{"compound": "MoSi2-type Zr2Pd", "space_group": "I4/mmm", "method": "r²SCAN", "remark": "doubtful", "density of states within about 0.2 eV of the Fermi level [states/eV per atom]": 0.641, "mean Fermi velocity [10⁵ m/s]": 4.534}